| crystal | system | method | remark | result |
|---|---|---|---|---|
| GeO2 on Ge(001) | Ge atom (bonded to 3 O at 1.88 to 1.92 Å; 1.6 Å from the defect's centre; 5.1 Å into the amorphous GeO2 from the interface) at an O vacancy (charge 0; 4.9 Å into the amorphous GeO2 from the interface) in a stack | r2SCAN ΔSCF on HSE06 geometries | atoms' shifts narrowly missed their lab check; one small model of the interface; atoms move off their sites; without the defect, a final state kept from drawing electrons into an empty level | core-level Ge 2p binding-energy shift (relative to the same atom without the defect) -2.49 eV |
| HfO2 on Ge(001) | Ge atom (bonded to 1 P at 2.40 Å and 3 Ge at 2.44 to 2.47 Å; bonded to the added P; 1.9 Å into the Ge from the interface) at a Ge dangling bond (backed by two Ge and one O) with P in place of the Ge (charge 0; 0.3 Å into the Ge from the interface) in a stack | r2SCAN ΔSCF on HSE06 geometries | atoms' shifts narrowly missed their lab check; one small model of the interface; includes a wider rearrangement of the stack | core-level Ge 2p binding-energy shift (relative to the same atom without the defect) 0.05 eV |
| aluminum nitride | B_Al–Ge_Al center, charge +1, atom: Ge with 4 N at 1.86 to 1.91 Å, part of the defect | HSE06 ΔSCF on r2SCAN geometries | such values missed their lab check | core-level Ge 2p binding-energy shift (relative to Ge on Al's site at charge +1) -0.06 eV |
| pseudomorphic Si0.5Ge0.5/Si(001) | Ge atom (bonded to 1 Si at 2.42 Å and 2 Ge at 2.48 to 2.49 Å; 2.0 Å from the defect's centre; 6.1 Å into the Si0.5Ge0.5 from the interface) at a Si vacancy (charge -2; 4.9 Å into the Si0.5Ge0.5 from the interface) in a stack | r2SCAN ΔSCF on HSE06 geometries | atoms' shifts narrowly missed their lab check; one small model of the interface | core-level Ge 2p binding-energy shift (relative to the mean line inside the Si0.5Ge0.5 without the defect) -1.12 eV |